Relaxed structures from a DFT study of Ti(CH2)(CH3) adsorbed on Si/Ti-terminated Ti5Si3(0001)

They can include metastable forms and reference structures, such as a clean host or a free molecule. Learned potentials proposed many of the starting structures, and made any amorphous part.

A slab (C2H5Si36Ti55, net moment 0.9 μB), relaxed in rev-vdW-DF2 with the first 48 atoms held:
98
Lattice="12.894 0 0 -6.447 11.1665 0 0 0 25" pbc="T T F"
Si 6.447 0.807 6
Si 2.525 1.458 6
Si 10.369 1.458 6
Ti 0 1.858 6
Ti 4.838 2.793 6
Ti 8.056 2.793 6
Si 0 4.529 6
Si 3.922 5.18 6
Si 8.972 5.18 6
Ti 6.447 5.58 6
Ti -1.609 6.515 6
Ti 1.609 6.515 6
Si 6.447 8.251 6
Si -2.525 8.902 6
Si 2.525 8.902 6
Ti 0 9.303 6
Ti -4.838 10.237 6
Ti 4.838 10.237 6
Ti 4.298 0 7.276
Ti 8.596 0 7.276
Ti -2.149 3.722 7.276
Ti 2.149 3.722 7.276
Ti -4.298 7.444 7.276
Ti 4.298 7.444 7.276
Ti 1.609 0.929 8.552
Ti 11.285 0.929 8.552
Ti 6.447 1.864 8.552
Si 3.922 2.264 8.552
Si 8.972 2.264 8.552
Si 0 2.915 8.552
Ti 4.838 4.651 8.552
Ti 8.056 4.651 8.552
Ti 0 5.586 8.552
Si -2.525 5.987 8.552
Si 2.525 5.987 8.552
Si 6.447 6.637 8.552
Ti -1.609 8.373 8.552
Ti 1.609 8.373 8.552
Ti 6.447 9.308 8.552
Si -3.922 9.709 8.552
Si 3.922 9.709 8.552
Si 0 10.36 8.552
Ti 4.298 0 9.829
Ti 8.596 0 9.829
Ti -2.149 3.722 9.829
Ti 2.149 3.722 9.829
Ti -4.298 7.444 9.829
Ti 4.298 7.444 9.829
Si 6.441 0.776 11.099
Si 10.343 1.443 11.13
Si 2.558 1.473 11.083
Ti 0.005 1.813 11.073
Ti 4.865 2.818 11.095
Ti 8.027 2.803 11.08
Si 0.02 4.489 11.092
Si 3.884 5.207 11.098
Si 8.974 5.204 11.068
Ti 6.429 5.559 11.074
Ti -1.586 6.518 11.12
Ti 1.583 6.545 11.071
Si 6.443 8.22 11.087
Si -2.552 8.917 11.114
Si 2.549 8.93 11.092
Ti -0.004 9.28 11.08
Ti -4.858 10.248 11.069
Ti 4.869 10.24 11.08
Ti 10.732 3.697 12.374
Ti 4.29 0.012 12.546
Ti 2.184 3.722 12.526
Ti 8.565 7.447 12.529
Ti 4.282 7.473 12.546
Ti 8.577 0.011 12.553
Ti 1.58 0.878 13.43
Ti 7.999 4.652 13.427
Ti 6.455 9.34 13.447
Ti 6.421 1.846 13.483
Ti 4.81 4.66 13.479
Ti -0.041 5.539 13.517
Ti -1.589 8.305 13.486
Ti 1.633 8.393 13.474
Si 0.019 2.922 13.594
Si -2.619 5.934 13.629
Ti 11.206 1.055 13.719
Si 3.94 2.279 13.701
Si 8.897 2.321 13.671
Si 2.474 6 13.661
Si 6.422 6.619 13.675
Si -3.926 9.703 13.662
Si 3.957 9.768 13.681
Si -0.024 10.304 13.675
Ti -2.009 3.719 14.913
C -1.433 5.959 15.183
H -0.389 6.438 15.249
H 11.18 0.691 15.942
C 10.969 1.787 15.987
H -1.914 6.331 16.101
H 10.014 1.856 16.544
H -1.106 2.194 16.619

A slab (C2H5Si36Ti55, net moment 3.3 μB), relaxed in rev-vdW-DF2 with the first 48 atoms held:
98
Lattice="12.894 0 0 -6.447 11.1665 0 0 0 25" pbc="T T F"
Si 6.447 0.807 6
Si 2.525 1.458 6
Si 10.369 1.458 6
Ti 0 1.858 6
Ti 4.838 2.793 6
Ti 8.056 2.793 6
Si 0 4.529 6
Si 3.922 5.18 6
Si 8.972 5.18 6
Ti 6.447 5.58 6
Ti -1.609 6.515 6
Ti 1.609 6.515 6
Si 6.447 8.251 6
Si -2.525 8.902 6
Si 2.525 8.902 6
Ti 0 9.303 6
Ti -4.838 10.237 6
Ti 4.838 10.237 6
Ti 4.298 0 7.276
Ti 8.596 0 7.276
Ti -2.149 3.722 7.276
Ti 2.149 3.722 7.276
Ti -4.298 7.444 7.276
Ti 4.298 7.444 7.276
Ti 1.609 0.929 8.552
Ti 11.285 0.929 8.552
Ti 6.447 1.864 8.552
Si 3.922 2.264 8.552
Si 8.972 2.264 8.552
Si 0 2.915 8.552
Ti 4.838 4.651 8.552
Ti 8.056 4.651 8.552
Ti 0 5.586 8.552
Si -2.525 5.987 8.552
Si 2.525 5.987 8.552
Si 6.447 6.637 8.552
Ti -1.609 8.373 8.552
Ti 1.609 8.373 8.552
Ti 6.447 9.308 8.552
Si -3.922 9.709 8.552
Si 3.922 9.709 8.552
Si 0 10.36 8.552
Ti 4.298 0 9.829
Ti 8.596 0 9.829
Ti -2.149 3.722 9.829
Ti 2.149 3.722 9.829
Ti -4.298 7.444 9.829
Ti 4.298 7.444 9.829
Ti -0.005 1.803 11.045
Si 6.446 0.773 11.102
Si 2.55 1.444 11.051
Si 10.333 1.463 11.113
Ti 4.849 2.798 11.124
Ti 8.024 2.811 11.084
Si -0.017 4.511 11.146
Si 3.907 5.206 11.073
Si 8.989 5.202 11.077
Ti 6.448 5.545 11.073
Ti -1.597 6.546 11.079
Ti 1.588 6.532 11.106
Si 6.443 8.207 11.094
Si -2.557 8.929 11.102
Si 2.554 8.918 11.096
Ti 0 9.277 11.076
Ti -4.869 10.231 11.063
Ti 4.865 10.245 11.08
Ti 2.184 3.702 12.384
Ti 4.294 0.026 12.549
Ti 10.664 3.74 12.503
Ti -4.293 7.439 12.542
Ti 4.294 7.441 12.546
Ti 2.144 11.159 12.55
Si -0.043 2.945 13.419
Ti 11.321 0.945 13.525
Ti 1.622 0.961 13.459
Ti 6.445 1.873 13.476
Ti 4.83 4.633 13.462
Ti 8.072 4.643 13.469
Ti -1.588 8.362 13.459
Ti 1.572 8.356 13.455
Ti 6.452 9.261 13.473
Si -3.939 9.733 13.643
Si 8.948 2.258 13.688
Ti 0.035 5.517 13.728
Si -2.49 6.004 13.681
Si 2.528 5.965 13.7
Si 6.445 6.592 13.662
Si 3.959 9.735 13.671
Si -0.006 10.333 13.673
Si 3.913 2.28 13.792
Ti 1.897 3.617 14.9
C 0.297 1.845 14.99
H 0.565 0.737 15.127
H -0.268 2.108 15.897
C 0.312 4.939 15.92
H 0.049 6.025 15.932
H -0.56 4.397 16.32
H 1.124 4.885 16.683

A slab (C2H5Si36Ti55, net moment 3.3 μB), relaxed in rev-vdW-DF2 with the first 48 atoms held:
98
Lattice="12.894 0 0 -6.447 11.1665 0 0 0 25" pbc="T T F"
Si 6.447 0.807 6
Si 2.525 1.458 6
Si 10.369 1.458 6
Ti 0 1.858 6
Ti 4.838 2.793 6
Ti 8.056 2.793 6
Si 0 4.529 6
Si 3.922 5.18 6
Si 8.972 5.18 6
Ti 6.447 5.58 6
Ti -1.609 6.515 6
Ti 1.609 6.515 6
Si 6.447 8.251 6
Si -2.525 8.902 6
Si 2.525 8.902 6
Ti 0 9.303 6
Ti -4.838 10.237 6
Ti 4.838 10.237 6
Ti 4.298 0 7.276
Ti 8.596 0 7.276
Ti -2.149 3.722 7.276
Ti 2.149 3.722 7.276
Ti -4.298 7.444 7.276
Ti 4.298 7.444 7.276
Ti 1.609 0.929 8.552
Ti 11.285 0.929 8.552
Ti 6.447 1.864 8.552
Si 3.922 2.264 8.552
Si 8.972 2.264 8.552
Si 0 2.915 8.552
Ti 4.838 4.651 8.552
Ti 8.056 4.651 8.552
Ti 0 5.586 8.552
Si -2.525 5.987 8.552
Si 2.525 5.987 8.552
Si 6.447 6.637 8.552
Ti -1.609 8.373 8.552
Ti 1.609 8.373 8.552
Ti 6.447 9.308 8.552
Si -3.922 9.709 8.552
Si 3.922 9.709 8.552
Si 0 10.36 8.552
Ti 4.298 0 9.829
Ti 8.596 0 9.829
Ti -2.149 3.722 9.829
Ti 2.149 3.722 9.829
Ti -4.298 7.444 9.829
Ti 4.298 7.444 9.829
Ti -0.006 1.82 11.034
Ti -4.864 10.259 11.038
Ti 4.869 10.273 11.038
Si 6.442 0.775 11.086
Si 2.542 1.476 11.121
Si 10.329 1.481 11.094
Ti 4.862 2.808 11.091
Ti 8.015 2.809 11.083
Si 0 4.478 11.125
Si 3.9 5.195 11.096
Si 8.993 5.178 11.06
Ti 6.447 5.567 11.115
Ti -1.582 6.528 11.093
Ti 1.592 6.526 11.064
Si 6.428 8.243 11.078
Ti 0.021 9.267 11.076
Si -2.539 8.936 11.168
Si 2.586 8.928 11.152
Ti 8.572 7.417 12.373
Ti 8.561 0.044 12.543
Ti 4.313 0.058 12.532
Ti 2.193 3.717 12.54
Ti 10.682 3.731 12.523
Ti 4.364 7.399 12.557
Ti 0.012 5.679 13.441
Ti 1.473 0.901 13.509
Ti 11.353 0.917 13.469
Ti 6.437 1.846 13.482
Si -0.019 3.001 13.52
Ti 4.856 4.652 13.476
Ti 8.046 4.657 13.457
Ti 1.533 8.328 13.46
Ti 6.456 9.362 13.512
Si 3.815 9.648 13.494
Si -3.921 9.716 13.495
Si 3.94 2.286 13.723
Si 8.94 2.288 13.714
Si -2.534 5.977 13.675
Si 2.515 5.998 13.668
Ti -1.7 8.383 13.715
Si -0.019 10.324 13.675
Si 6.484 6.644 13.828
C 6.166 11.06 14.75
Ti -4.152 7.563 14.898
H 12.002 0.533 15.444
H 6.583 10.274 15.435
C -2.433 8.357 15.988
H -1.414 8.803 15.975
H -3.064 9.134 16.473
H -2.356 7.475 16.656

A slab (C2H5Si36Ti55, net moment 3 μB), relaxed in rev-vdW-DF2 with the first 48 atoms held:
98
Lattice="12.894 0 0 -6.447 11.1665 0 0 0 25" pbc="T T F"
Si 6.447 0.807 6
Si 2.525 1.458 6
Si 10.369 1.458 6
Ti 0 1.858 6
Ti 4.838 2.793 6
Ti 8.056 2.793 6
Si 0 4.529 6
Si 3.922 5.18 6
Si 8.972 5.18 6
Ti 6.447 5.58 6
Ti -1.609 6.515 6
Ti 1.609 6.515 6
Si 6.447 8.251 6
Si -2.525 8.902 6
Si 2.525 8.902 6
Ti 0 9.303 6
Ti -4.838 10.237 6
Ti 4.838 10.237 6
Ti 4.298 0 7.276
Ti 8.596 0 7.276
Ti -2.149 3.722 7.276
Ti 2.149 3.722 7.276
Ti -4.298 7.444 7.276
Ti 4.298 7.444 7.276
Ti 1.609 0.929 8.552
Ti 11.285 0.929 8.552
Ti 6.447 1.864 8.552
Si 3.922 2.264 8.552
Si 8.972 2.264 8.552
Si 0 2.915 8.552
Ti 4.838 4.651 8.552
Ti 8.056 4.651 8.552
Ti 0 5.586 8.552
Si -2.525 5.987 8.552
Si 2.525 5.987 8.552
Si 6.447 6.637 8.552
Ti -1.609 8.373 8.552
Ti 1.609 8.373 8.552
Ti 6.447 9.308 8.552
Si -3.922 9.709 8.552
Si 3.922 9.709 8.552
Si 0 10.36 8.552
Ti 4.298 0 9.829
Ti 8.596 0 9.829
Ti -2.149 3.722 9.829
Ti 2.149 3.722 9.829
Ti -4.298 7.444 9.829
Ti 4.298 7.444 9.829
Si 6.432 0.792 11.083
Si 2.545 1.479 11.076
Si 10.37 1.478 11.065
Ti 0.008 1.823 11.073
Ti 4.851 2.822 11.082
Ti 8.053 2.796 11.123
Si -0.011 4.483 11.102
Si 3.883 5.208 11.108
Si 9 5.195 11.109
Ti 6.443 5.545 11.093
Ti -1.584 6.528 11.08
Ti 1.569 6.514 11.059
Si 6.447 8.216 11.097
Si -2.559 8.917 11.126
Si 2.552 8.894 11.065
Ti 0.001 9.275 11.086
Ti 4.852 10.241 11.119
Ti -4.87 10.256 11.079
Ti 8.639 0.013 12.374
Ti 4.243 0.04 12.514
Ti 2.143 3.712 12.541
Ti 4.308 7.46 12.544
Ti 10.714 3.7 12.563
Ti 8.58 7.44 12.551
Ti 1.616 0.925 13.46
Ti 11.246 0.92 13.473
Ti 6.441 1.892 13.451
Ti 4.822 4.666 13.483
Ti 8.057 4.653 13.493
Ti 0.002 5.548 13.479
Ti -1.557 8.409 13.534
Ti 1.626 8.414 13.465
Ti 6.453 9.321 13.471
Si -0.036 10.454 13.532
Si 2.5 6.016 13.632
Si 3.948 2.296 13.7
Si -0.014 2.872 13.659
Si -2.485 6.025 13.662
Si 6.444 6.603 13.694
Si -3.936 9.711 13.666
Si 8.924 2.245 13.786
Si 3.916 9.71 13.759
C 0.367 9.309 15.036
Ti 2.036 10.975 15.037
H 0.514 8.16 15.077
H -0.113 9.542 15.997
C 8.717 0.054 17.107
H 9.518 0.785 17.314
H 7.767 0.45 17.513
H 2.51 10.27 17.611

A slab (C2H5Si36Ti55, net moment 1.9 μB), relaxed in rev-vdW-DF2 with the first 48 atoms held:
98
Lattice="12.894 0 0 -6.447 11.1665 0 0 0 25" pbc="T T F"
Si 6.447 0.807 6
Si 2.525 1.458 6
Si 10.369 1.458 6
Ti 0 1.858 6
Ti 4.838 2.793 6
Ti 8.056 2.793 6
Si 0 4.529 6
Si 3.922 5.18 6
Si 8.972 5.18 6
Ti 6.447 5.58 6
Ti -1.609 6.515 6
Ti 1.609 6.515 6
Si 6.447 8.251 6
Si -2.525 8.902 6
Si 2.525 8.902 6
Ti 0 9.303 6
Ti -4.838 10.237 6
Ti 4.838 10.237 6
Ti 4.298 0 7.276
Ti 8.596 0 7.276
Ti -2.149 3.722 7.276
Ti 2.149 3.722 7.276
Ti -4.298 7.444 7.276
Ti 4.298 7.444 7.276
Ti 1.609 0.929 8.552
Ti 11.285 0.929 8.552
Ti 6.447 1.864 8.552
Si 3.922 2.264 8.552
Si 8.972 2.264 8.552
Si 0 2.915 8.552
Ti 4.838 4.651 8.552
Ti 8.056 4.651 8.552
Ti 0 5.586 8.552
Si -2.525 5.987 8.552
Si 2.525 5.987 8.552
Si 6.447 6.637 8.552
Ti -1.609 8.373 8.552
Ti 1.609 8.373 8.552
Ti 6.447 9.308 8.552
Si -3.922 9.709 8.552
Si 3.922 9.709 8.552
Si 0 10.36 8.552
Ti 4.298 0 9.829
Ti 8.596 0 9.829
Ti -2.149 3.722 9.829
Ti 2.149 3.722 9.829
Ti -4.298 7.444 9.829
Ti 4.298 7.444 9.829
Ti 4.889 10.251 11.04
Si 6.432 0.782 11.076
Si 2.564 1.477 11.098
Si 10.375 1.474 11.095
Ti 0.022 1.82 11.065
Ti 4.866 2.817 11.08
Ti 8.015 2.812 11.076
Si -0.013 4.474 11.119
Si 3.888 5.198 11.089
Si 8.99 5.19 11.095
Ti 6.44 5.553 11.078
Ti -1.596 6.517 11.066
Ti 1.565 6.524 11.085
Si 6.456 8.217 11.085
Si -2.549 8.916 11.095
Ti 0.006 9.278 11.091
Ti -4.853 10.253 11.075
Si 2.565 8.918 11.182
Ti 8.606 0.091 12.414
Ti 4.304 0.008 12.538
Ti 2.157 3.73 12.54
Ti 4.323 7.405 12.526
Ti 8.589 7.447 12.543
Ti 10.65 3.661 12.551
Ti 8.014 4.612 13.443
Ti -1.567 8.331 13.442
Ti 6.481 9.339 13.44
Ti 1.617 0.931 13.467
Ti 6.456 1.866 13.451
Ti 4.815 4.676 13.48
Ti -0.009 5.602 13.468
Si 3.963 9.716 13.508
Ti 11.228 0.943 13.638
Si -0.013 2.906 13.611
Si -2.51 5.981 13.65
Si 3.954 2.285 13.673
Si 2.487 6.018 13.673
Si 6.46 6.609 13.692
Ti 1.685 8.448 13.726
Si -3.923 9.722 13.665
Si 0.012 10.368 13.657
Si 8.919 2.289 14.011
Ti 2.31 11.034 14.958
C 10.029 1.389 15.488
H 10.717 2.183 15.815
H 1.559 8.028 15.876
C 1.942 9.076 15.981
H 9.666 0.906 16.445
H 2.905 8.964 16.513
H 1.207 9.548 16.664
